DFT results

crystal  system  theory  remark  result
decomposition of adsorbed cyclo[CH(O)CH$_{2}$CH$_{2}$CHCHCH] to adsorbed 1,3-cyclohexadiene and adsorbed O on Ru(0001)  chd: 1,3-cyclohexadiene  harmonic transition-state theory on r2SCAN+rVV10//rev-vdW-DF2  the same calculation in rev-vdW-DF2 missed its lab check on barriers  log10 of the forward rate constant in s⁻¹ (200 °C) 6.4; log10 of the forward rate constant in s⁻¹ (300 °C) 7.7; log10 of the forward rate constant in s⁻¹ (400 °C) 8.6; log10 of the backward rate constant in s⁻¹ (300 °C, per site at unit coverages) -1.8
the reaction SiH3* → SiH2* + H* on Mo(321)  -  harmonic transition-state theory on RPBE//rev-vdW-DF2  -  log10 of the forward rate constant in s⁻¹ (200 °C) 12.8; log10 of the forward rate constant in s⁻¹ (300 °C) 12.9; log10 of the forward rate constant in s⁻¹ (400 °C) 13.0; log10 of the backward rate constant in s⁻¹ (300 °C, per site at unit coverages) 8.0
splitting of chemisorbed CH$_{2}$ into adsorbed CH and a hydrogen adatom on Si-terminated NbSi$_{2}$(10$\bar{1}$2)  -  harmonic transition-state theory on r2SCAN+rVV10//rev-vdW-DF2  the same calculation in rev-vdW-DF2 missed its lab check on barriers  log10 of the forward rate constant in s⁻¹ (200 °C) 7.4; log10 of the forward rate constant in s⁻¹ (300 °C) 8.4; log10 of the forward rate constant in s⁻¹ (400 °C) 9.1; log10 of the backward rate constant in s⁻¹ (300 °C, per site at unit coverages) 6.1
ligand loss from adsorbed Ir(cyclo[C(CHCH$_{3}$)CHCHCHCH])(chd) to give Ir(chd)* and cyclo[C(CHCH$_{3}$)CHCHCHCH]* on Ir(211)  chd: 1,3-cyclohexadiene  harmonic transition-state theory on RPBE//rev-vdW-DF2  an earlier saddle may be higher; no saddle, and the path may rise further  log10 of the forward rate constant in s⁻¹ (200 °C) 10.4; log10 of the forward rate constant in s⁻¹ (300 °C) 10.8; log10 of the forward rate constant in s⁻¹ (400 °C) 11.1; log10 of the backward rate constant in s⁻¹ (300 °C, per site at unit coverages) 4.7
reaction SiN(CH3)2* → N(CH3)2* + Si* on Si/Ti-terminated C54-TiSi2(131) (axes a < b < c)  -  harmonic transition-state theory on rev-vdW-DF2  this method missed its lab check on barriers  log10 of the forward rate constant in s⁻¹ (200 °C) 10.2; log10 of the forward rate constant in s⁻¹ (300 °C) 10.8; log10 of the forward rate constant in s⁻¹ (400 °C) 11.2; log10 of the backward rate constant in s⁻¹ (300 °C, per site at unit coverages) 9.7
reaction Al(N(CH3)2)2(Me-amd)* → Al(N(CH3)2)2* + Me-amd* on Al-terminated RuAl(100)  Me-amd: N,N'-dimethylacetamidinate  harmonic transition-state theory on optB88-vdW//rev-vdW-DF2  the same calculation in rev-vdW-DF2 missed its lab check on barriers; the saddle is mainly another motion than the bond's breaking  log10 of the forward rate constant in s⁻¹ (200 °C) 6.1; log10 of the forward rate constant in s⁻¹ (300 °C) 7.6; log10 of the forward rate constant in s⁻¹ (400 °C) 8.5; log10 of the backward rate constant in s⁻¹ (300 °C, per site at unit coverages) 3.8; log10 of the reaction probability per collision from the gas (300 °C) 0.0
decomposition of surface-bound H$_{2}$ to 2 surface-bound hydrogen atoms on Rh(111) already carrying 7.9 O per nm²  1.01 nm² cell  harmonic transition-state theory on rev-vdW-DF2  this method missed its lab check on clean surfaces' barriers; the layer rearranges into a higher form than its reference, and a lower one may exist; the search may have missed a lower arrangement of the layer; getting through the layer probably has a higher barrier  log10 of the forward rate constant in s⁻¹ (200 °C) 8.3; log10 of the forward rate constant in s⁻¹ (300 °C) 8.6; log10 of the forward rate constant in s⁻¹ (400 °C) 8.9; log10 of the backward rate constant in s⁻¹ (300 °C, per site at unit coverages) 9.0; log10 of the reaction probability per collision from the gas (300 °C, if the layer doesn't block it) -2.9
loss of one H atom from adsorbed HCN to the Ni/Si-terminated NiSi(111) surface, leaving CN* and H*  -  harmonic transition-state theory on r2SCAN+rVV10//rev-vdW-DF2  the same calculation in rev-vdW-DF2 missed its lab check on barriers  log10 of the forward rate constant in s⁻¹ (200 °C) -0.2; log10 of the forward rate constant in s⁻¹ (300 °C) 2.2; log10 of the forward rate constant in s⁻¹ (400 °C) 3.9; log10 of the backward rate constant in s⁻¹ (300 °C, per site at unit coverages) 4.5; log10 of the reaction probability per collision from the gas (300 °C) 0.0
surface reaction MoO$_{2}$(NH$_{2}$)Br(ads) → MoO$_{2}$(HBr)(NH)(ads) on Mo/N-terminated β-Mo$_{2}$N(001)  -  harmonic transition-state theory on rev-vdW-DF2  this method missed its lab check on barriers; the program warned about an electronic state; only an estimate, as no saddle converged  log10 of the forward rate constant in s⁻¹ (200 °C) -13.5; log10 of the forward rate constant in s⁻¹ (300 °C) -8.4; log10 of the forward rate constant in s⁻¹ (400 °C) -4.9; log10 of the backward rate constant in s⁻¹ (300 °C) 13.1
loss of one Br atom from adsorbed ScBr$_{3}$ to the Al/Sc-terminated Al$_{3}$Sc(111) surface, leaving ScBr$_{2}$* and Br*  -  harmonic transition-state theory on optB88-vdW//rev-vdW-DF2  the same calculation in rev-vdW-DF2 missed its lab check on barriers  log10 of the forward rate constant in s⁻¹ (200 °C) 3.9; log10 of the forward rate constant in s⁻¹ (300 °C) 5.5; log10 of the forward rate constant in s⁻¹ (400 °C) 6.5; log10 of the backward rate constant in s⁻¹ (300 °C, per site at unit coverages) 11.4; log10 of the reaction probability per collision from the gas (300 °C) 0.0
elementary step SiFI* → SiI* + F* on Si-terminated MoSi$_{2}$(10$\bar{1}$1) (hexagonal phase)  -  harmonic transition-state theory on rev-vdW-DF2  this method missed its lab check on barriers; the surface itself rearranges  log10 of the forward rate constant in s⁻¹ (200 °C) 7.2; log10 of the forward rate constant in s⁻¹ (300 °C) 8.1; log10 of the forward rate constant in s⁻¹ (400 °C) 8.7
CHCHCHCHCH* + O* -> CHCHCHCHC* + OH* on Co (0001)  -  harmonic transition-state theory on r2SCAN+rVV10//rev-vdW-DF2  the same calculation in rev-vdW-DF2 missed its lab check on barriers  log10 of the forward rate constant in s⁻¹ (200 °C, per site at unit coverages) 1.2; log10 of the forward rate constant in s⁻¹ (300 °C, per site at unit coverages) 3.3; log10 of the forward rate constant in s⁻¹ (400 °C, per site at unit coverages) 4.8; log10 of the backward rate constant in s⁻¹ (300 °C, per site at unit coverages) 5.3